We ran r2SCAN meta-GGA on orthorhombic magnesium aluminate (MgAl₂O₄) in Pnma and found that its average surface energy of the equilibrium crystal shape is 1.57 J/m2, its percentage of total facet area from the dominant form in the equilibrium morphology is 25 %, its equilibrium crystal shape (ECS) flatness is 1.26, its equilibrium crystal shape (ECS) elongation is 1, its equilibrium morphology sphericity is 0.93 and its energy of formation of a 5 nm nanocrystal is -3.041 eV/atom. In experiments on MgAl2O4 (spinel, Fd-3m), the mean surface energy is 1.8 J/m² (surface enthalpy, average over faces, derived indirectly, oxide melt solution calorimetry). When orthorhombic molybdenum trioxide (MoO₃) in Fdd2 is calculated with r2SCAN meta-GGA, the average surface energy of the equilibrium crystal shape is 0.13 J/m2, the percentage of total facet area from the dominant form in the equilibrium morphology is 50 % and the equilibrium crystal shape (ECS) flatness is 1.93. We ran r2SCAN meta-GGA on rhombohedral Zr₈In₂N₉ in R3̄m and found that its average surface energy of the equilibrium crystal shape is 0.56 J/m2, its equilibrium crystal shape (ECS) flatness is 6, its equilibrium morphology sphericity is 0.56 and its energy of formation of a 5 nm nanocrystal is -1.552 eV/atom. We ran r2SCAN+rVV10 on tetragonal Zn₂Co₄La₆LiNaB₄ in P4mm and found that its average surface energy of the equilibrium crystal shape is 0.87 J/m2, its percentage of total facet area from the dominant form in the equilibrium morphology is 53 %, its equilibrium crystal shape (ECS) flatness is 2.49, its equilibrium crystal shape (ECS) elongation is 1, its equilibrium morphology sphericity is 0.80 and its energy of formation of a 5 nm nanocrystal is -0.125 eV/atom. We ran r2SCAN+U on hexagonal Ta₇Cu₃O₁₉ in P6₃/m (remark: with most of the surface rearranged) and found that its average surface energy of the equilibrium crystal shape is 1.31 J/m2, its equilibrium crystal shape (ECS) flatness is 1, its equilibrium crystal shape (ECS) elongation is 1.28 and its energy of formation of a 5 nm nanocrystal is -2.657 eV/atom. When rock-salt ScC in Fm-3m is calculated with r2SCAN meta-GGA, the average surface energy of the equilibrium crystal shape is 0.20 J/m2, the percentage of total facet area from the dominant form in the equilibrium morphology is 100 %, the equilibrium crystal shape (ECS) flatness is 1, the equilibrium crystal shape (ECS) elongation is 1, the equilibrium morphology sphericity is 0.93 and the energy of formation of a 5 nm nanocrystal is -0.232 eV/atom. We ran r2SCAN meta-GGA on orthorhombic Ra₂GeO₄ in Pnma and found that its average surface energy of the equilibrium crystal shape is 0.69 J/m2, its percentage of total facet area from the dominant form in the equilibrium morphology is 23 %, its equilibrium crystal shape (ECS) flatness is 1.12, its equilibrium crystal shape (ECS) elongation is 1.08, its equilibrium morphology sphericity is 0.93 and its energy of formation of a 5 nm nanocrystal is -2.522 eV/atom. We ran r2SCAN meta-GGA on monoclinic V₁₂O₁₉ in P2 and found that its average surface energy of the equilibrium crystal shape is 0.73 J/m2, its percentage of total facet area from the dominant form in the equilibrium morphology is 57 %, its equilibrium crystal shape (ECS) flatness is 2.53, its equilibrium crystal shape (ECS) elongation is 1.06, its equilibrium morphology sphericity is 0.77 and its energy of formation of a 5 nm nanocrystal is -2.485 eV/atom. When monoclinic Ta₂Se₅ in P2₁/m is calculated with r2SCAN+rVV10, the average surface energy of the equilibrium crystal shape is 0.36 J/m2, the percentage of total facet area from the dominant form in the equilibrium morphology is 46 %, the equilibrium crystal shape (ECS) flatness is 2.16, the equilibrium crystal shape (ECS) elongation is 1.38, the equilibrium morphology sphericity is 0.77 and the energy of formation of a 5 nm nanocrystal is -0.718 eV/atom. When ScAsO3 in Pnma is calculated with r2SCAN meta-GGA, the average surface energy of the equilibrium crystal shape is 0.47 J/m2, the percentage of total facet area from the dominant form in the equilibrium morphology is 54 %, the equilibrium crystal shape (ECS) flatness is 2.14, the equilibrium crystal shape (ECS) elongation is 1.12, the equilibrium morphology sphericity is 0.79 and the energy of formation of a 5 nm nanocrystal is -2.429 eV/atom. We ran r2SCAN meta-GGA on orthorhombic sodium superoxide (NaO₂) in Pnma and found that its average surface energy of the equilibrium crystal shape is 0.24 J/m2, its percentage of total facet area from the dominant form in the equilibrium morphology is 76 %, its equilibrium crystal shape (ECS) flatness is 1.32, its equilibrium crystal shape (ECS) elongation is 1.33, its equilibrium morphology sphericity is 0.78 and its energy of formation of a 5 nm nanocrystal is -0.820 eV/atom. When trigonal Y₆LiCs₅Se₁₂ in P321 is calculated with r2SCAN+rVV10, the average surface energy of the equilibrium crystal shape is 0.37 J/m2, the percentage of total facet area from the dominant form in the equilibrium morphology is 54 %, the equilibrium crystal shape (ECS) flatness is 2.12, the equilibrium crystal shape (ECS) elongation is 1 and the energy of formation of a 5 nm nanocrystal is -1.899 eV/atom. When BaB2S in P4/mmm is calculated with r2SCAN+rVV10, the average surface energy of the equilibrium crystal shape is 0.62 J/m2, the percentage of total facet area from the dominant form in the equilibrium morphology is 64 %, the equilibrium crystal shape (ECS) flatness is 3.57, the equilibrium crystal shape (ECS) elongation is 1, the equilibrium morphology sphericity is 0.69 and the energy of formation of a 5 nm nanocrystal is -1.117 eV/atom. When monoclinic Ta₅La₄PbRb₃O₂₁ in P2₁/m is calculated with r2SCAN meta-GGA, the average surface energy of the equilibrium crystal shape is 0.32 J/m2, the percentage of total facet area from the dominant form in the equilibrium morphology is 42 %, the equilibrium crystal shape (ECS) flatness is 1.05, the equilibrium crystal shape (ECS) elongation is 3.51, the equilibrium morphology sphericity is 0.72 and the energy of formation of a 5 nm nanocrystal is -3.036 eV/atom. When cubic PaKO₃ in Pm3̄m is calculated with r2SCAN meta-GGA, the average surface energy of the equilibrium crystal shape is 1.04 J/m2, the percentage of total facet area from the dominant form in the equilibrium morphology is 69 %, the equilibrium crystal shape (ECS) flatness is 1, the equilibrium crystal shape (ECS) elongation is 1, the equilibrium morphology sphericity is 0.94 and the energy of formation of a 5 nm nanocrystal is -3.230 eV/atom. When orthorhombic Pt₆CsTe₂ in Fmmm is calculated with r2SCAN+rVV10 (remark: with most of the surface rearranged), the average surface energy of the equilibrium crystal shape is 0.72 J/m2, the percentage of total facet area from the dominant form in the equilibrium morphology is 48 %, the equilibrium crystal shape (ECS) flatness is 2.46, the equilibrium crystal shape (ECS) elongation is 1.08, the equilibrium morphology sphericity is 0.80 and the energy of formation of a 5 nm nanocrystal is -0.122 eV/atom. When trigonal Al₇Zr₂Ba₂Te in P3̄m1 is calculated with r2SCAN meta-GGA, the average surface energy of the equilibrium crystal shape is 0.82 J/m2, the percentage of total facet area from the dominant form in the equilibrium morphology is 21 %, the equilibrium crystal shape (ECS) flatness is 1.44, the equilibrium crystal shape (ECS) elongation is 1, the equilibrium morphology sphericity is 0.93 and the energy of formation of a 5 nm nanocrystal is -0.496 eV/atom. We ran r2SCAN+U on Ni2SiO4 in Fd-3m and found that its average surface energy of the equilibrium crystal shape is 1.78 J/m2, its percentage of total facet area from the dominant form in the equilibrium morphology is 42 %, its equilibrium crystal shape (ECS) flatness is 1, its equilibrium crystal shape (ECS) elongation is 1, its equilibrium morphology sphericity is 0.94 and its energy of formation of a 5 nm nanocrystal is -1.916 eV/atom. When triclinic Sn₄Rh₂MnRb₃O₁₄ in P1̄ is calculated with r2SCAN meta-GGA, the average surface energy of the equilibrium crystal shape is 0.60 J/m2, the percentage of total facet area from the dominant form in the equilibrium morphology is 54 %, the equilibrium crystal shape (ECS) flatness is 2.53, the equilibrium crystal shape (ECS) elongation is 1.12 and the energy of formation of a 5 nm nanocrystal is -1.594 eV/atom. We ran r2SCAN meta-GGA on hexagonal AlNb₂Sc₂C₂Br in P6₃/mmc (face: (0 0 1)) and found that its average surface energy of the equilibrium crystal shape is 0.45 J/m2, its percentage of total facet area from the dominant form in the equilibrium morphology is 81 %, its equilibrium crystal shape (ECS) flatness is 7.61, its equilibrium crystal shape (ECS) elongation is 1, its equilibrium morphology sphericity is 0.51 and its energy of formation of a 5 nm nanocrystal is -0.738 eV/atom. We ran r2SCAN+rVV10 on monoclinic SnZn₅S₆ in C2/m and found that its average surface energy of the equilibrium crystal shape is 0.46 J/m2, its percentage of total facet area from the dominant form in the equilibrium morphology is 51 %, its equilibrium crystal shape (ECS) flatness is 1.97, its equilibrium crystal shape (ECS) elongation is 1.16, its equilibrium morphology sphericity is 0.80 and its energy of formation of a 5 nm nanocrystal is -0.781 eV/atom. When α-PbO2-type germanium dioxide is calculated with DFT (PBEsol), the average surface energy of the equilibrium crystal shape is 1.29 J/m2, the percentage of total facet area from the dominant form in the equilibrium morphology is 32 %, the equilibrium crystal shape (ECS) flatness is 1.13, the equilibrium crystal shape (ECS) elongation is 1.04, the equilibrium morphology sphericity is 0.95 and the energy of formation of a 5 nm nanocrystal is -1.618 eV/atom. We ran r2SCAN meta-GGA on monoclinic calcium nitride (Ca₃N₂) in C2/m and found that its average surface energy of the equilibrium crystal shape is 0.65 J/m2, its percentage of total facet area from the dominant form in the equilibrium morphology is 43 %, its equilibrium crystal shape (ECS) flatness is 1.96, its equilibrium crystal shape (ECS) elongation is 1.04, its equilibrium morphology sphericity is 0.84 and its energy of formation of a 5 nm nanocrystal is -0.770 eV/atom. We ran r2SCAN meta-GGA on trigonal Hg₂V₉B₁₆ in P3̄m1 and found that its average surface energy of the equilibrium crystal shape is 1.05 J/m2, its percentage of total facet area from the dominant form in the equilibrium morphology is 74 %, its equilibrium crystal shape (ECS) flatness is 6.03, its equilibrium crystal shape (ECS) elongation is 1, its equilibrium morphology sphericity is 0.57 and its energy of formation of a 5 nm nanocrystal is -0.555 eV/atom. We ran r2SCAN meta-GGA on rhombohedral Si₄N₅ in R3̄ and found that its average surface energy of the equilibrium crystal shape is 1.67 J/m2, its percentage of total facet area from the dominant form in the equilibrium morphology is 73 %, its equilibrium crystal shape (ECS) flatness is 1, its equilibrium crystal shape (ECS) elongation is 1.92, its equilibrium morphology sphericity is 0.87 and its energy of formation of a 5 nm nanocrystal is -0.976 eV/atom. We ran r2SCAN meta-GGA on trigonal SnB₆ in P3̄m1 and found that its average surface energy of the equilibrium crystal shape is 1.22 J/m2, its percentage of total facet area from the dominant form in the equilibrium morphology is 40 %, its equilibrium crystal shape (ECS) flatness is 1.51, its equilibrium crystal shape (ECS) elongation is 1, its equilibrium morphology sphericity is 0.88 and its energy of formation of a 5 nm nanocrystal is 0.197 eV/atom. We ran r2SCAN meta-GGA on cubic Re₂₅Mg₄ in I4̄3m (face: (1 0 0)) and found that its average surface energy of the equilibrium crystal shape is 3.00 J/m2, its percentage of total facet area from the dominant form in the equilibrium morphology is 38 %, its equilibrium crystal shape (ECS) flatness is 1, its equilibrium crystal shape (ECS) elongation is 1, its equilibrium morphology sphericity is 0.96 and its energy of formation of a 5 nm nanocrystal is 0.339 eV/atom. We ran r2SCAN meta-GGA on orthorhombic Mo₃V₂Li₂S₁₀ in Cmcm and found that its average surface energy of the equilibrium crystal shape is 0.57 J/m2, its percentage of total facet area from the dominant form in the equilibrium morphology is 61 %, its equilibrium crystal shape (ECS) flatness is 3.61, its equilibrium crystal shape (ECS) elongation is 1.08, its equilibrium morphology sphericity is 0.71 and its energy of formation of a 5 nm nanocrystal is -1.043 eV/atom. We ran r2SCAN+rVV10 on tetragonal Al₇Ir₄Ru₈Cs₂Ge₃Si₂ in I4/mmm and found that its average surface energy of the equilibrium crystal shape is 0.31 J/m2, its percentage of total facet area from the dominant form in the equilibrium morphology is 89 %, its equilibrium crystal shape (ECS) flatness is 15.49, its equilibrium crystal shape (ECS) elongation is 1 and its equilibrium morphology sphericity is 0.35. When anatase TiO2 in I41/amd is calculated with r2SCAN meta-GGA, the average surface energy of the equilibrium crystal shape is 0.71 J/m2, the percentage of total facet area from the dominant form in the equilibrium morphology is 92 %, the equilibrium crystal shape (ECS) flatness is 1, the equilibrium crystal shape (ECS) elongation is 1.5, the equilibrium morphology sphericity is 0.85 and the energy of formation of a 5 nm nanocrystal is -3.256 eV/atom. When TiO2 (I41/amd) is measured, the mean surface energy is 0.7 J/m² (anatase). We ran r2SCAN+rVV10 on CsC8Bi3 in P21/m and found that its average surface energy of the equilibrium crystal shape is 0.36 J/m2, its percentage of total facet area from the dominant form in the equilibrium morphology is 76 %, its equilibrium crystal shape (ECS) flatness is 6.15, its equilibrium crystal shape (ECS) elongation is 1.12 and its energy of formation of a 5 nm nanocrystal is 0.064 eV/atom. When Cs2MgS2 in Ibam is calculated with r2SCAN+rVV10, the average surface energy of the equilibrium crystal shape is 0.34 J/m2, the percentage of total facet area from the dominant form in the equilibrium morphology is 31 %, the equilibrium crystal shape (ECS) flatness is 1.17, the equilibrium crystal shape (ECS) elongation is 1.78, the equilibrium morphology sphericity is 0.88 and the energy of formation of a 5 nm nanocrystal is -1.455 eV/atom.